Q: What does HSE06 on r2SCAN+rVV10 geometries give for AbA BcB CaC AbA BcB CaC AbA BcB-stacked 8-layer MoS2 (registry given bottom first, anions in caps) (remark: not checked against measurements)?
A: The computed VBM–CBM gap is 1.25 eV.

Q: What does DFT-r2SCAN give for polar orthorhombic (Pca21) ZrO2 with Si on 6.25% of the cation sites ((111) film at 0% biaxial strain, one quasi-random Zr30Si2O64 cell) (remark: not checked against measurements)?
A: The computed VBM–CBM gap (counting any defect levels) is 4.31 eV.

Task: estimate the HSE06 on r2SCAN+rVV10 geometries result for wurtzite AlN with Gd on 25% of the cation sites (stress-free, one quasi-random Al36Gd12N48 cell, lowest unconstrained path found for polarization reversal in 48 formula units) (remark: 4f levels left out).
Answer: computed VBM–CBM gap (at the transition state) 3.52 eV

Q: What does DD-PBE0 on r2SCAN+rVV10 geometries give for (La, Na) co-doped Ruddlesden-Popper Sr2TiO4 (2 La and 2 Na on Sr sites per 4 formula units) (lowest arrangement found, stress-free, space group Cmm2) (remark: not checked against measurements)?
A: The computed VBM–CBM gap is 4.01 eV.

Q: What does DFT-PBEsol give for rocksalt MgO with 4 Mg replaced by Ca in a supercell of 16 formula units (single SQS, zero stress, space group P1) (remark: not checked against measurements)?
A: The computed VBM–CBM gap is 4.16 eV.

Q: What does HSE06 on r2SCAN+rVV10 geometries give for polar orthorhombic (Pca21) HfO2 with uncompensated vacancies on 4.69% of the O sites (stress-free, Hf32O61 cell, uniform polarization reversal with the polar and spacer layers swapping roles)?
A: The computed VBM–CBM gap (at the transition state) is 1.96 eV.

Task: estimate the HSE06 on r2SCAN+rVV10 geometries result for polar orthorhombic (Pca21) HfO2 with Lu on 6.25% of the cation sites and Nb on 6.25% of the cation sites (stress-free, one quasi-random Hf28Lu2Nb2O64 cell) (remark: not checked against measurements).
Answer: computed VBM–CBM gap (counting any defect levels) 4.67 eV

Task: estimate the DFT-PBEsol result for polar Pca2₁ ZrO2 containing Al on 12.5% of cation sites together with compensating O-site vacancies on 3.12% of O sites (zero stress, one Zr28Al4O62 special quasirandom structure (SQS)) (remark: not checked against measurements; the polar phase is strongly distorted).
Answer: computed VBM–CBM gap (counting any defect levels) 3.76 eV

Task: estimate the DFT-r2SCAN result for orthorhombic antipolar Hf0.5Zr0.5O2 (space group No. 61, Pbca) containing magnesium on 3.12% of its cation sites and charge-balancing oxygen vacancies on 1.56% of its O sites (coherent with the (001) plane of the polar phase at -2% biaxial strain, in its own most stable orientation, one SQS supercell (Zr16Hf15MgO63)) (remark: not checked against measurements).
Answer: computed VBM–CBM gap (counting any defect levels) 4.37 eV

Task: estimate the r2SCAN+rVV10 result for (Al, Nb) co-doped SrHfO3 perovskite (1 Al and 1 Nb on Hf sites per 8 f.u.) (most stable configuration found, cell and ions fully relaxed, P-1 symmetry) (remark: not checked against measurements).
Answer: computed VBM–CBM gap 3.38 eV

Task: estimate the DFT-r2SCAN result for Ti-doped polar orthorhombic ZrO2 (Pca2₁) with Ti on 12.5% of cation sites (film orientation (001), 0% biaxial strain, Zr28Ti4O64 simulation cell, one quasi-random structure) (remark: not checked against measurements).
Answer: computed VBM–CBM gap (counting any defect levels) 3.38 eV

Task: estimate the HSE06 on r2SCAN+rVV10 geometries result for wurtzite-type AlN with gadolinium substituted on 8.33% of the cation sites ((0001) film, equibiaxial strain -1%, one SQS realization (Al44Gd4N48), lowest unconstrained path found for polarization switching in 48 f.u.) (remark: 4f levels left out).
Answer: computed VBM–CBM gap (at the transition state) 4.44 eV